Simulation summary

Formula & Space group & Case & Functional & Result \\
\hline
orthorhombic ordered Ta$_{0.5}$Nb$_{0.5}$CuAl & Amm2, #38 & neutral Nb-site vacancy (VNb), 36-atom host supercell, chemical potentials taken from the elemental phases & r2SCAN meta-GGA & E$_{f}$ 3.19 eV \\
WNbHfC3 & #156 & - & r²SCAN+D3(BJ) & E$_{form}$ -0.59 eV/atom \\
hexagonal Ag$_{4}$Mg$_{6}$Y & P$\bar{6}$m2, #187 & neutral Ag-site vacancy (VAg) (9-fold site), 33 atoms per supercell & r²SCAN+rVV10 & density of states within about 0.4 eV of the Fermi energy 0.404 states/eV per atom \\
tetragonal Al$_{3}$CuRu$_{2}$(100) slab & P4/nmm, #129 & slab thickness = 4.2 Å & HSE06 hybrid DFT & density of states within about 0.2 eV of the Fermi energy 0.463 states/eV per atom \\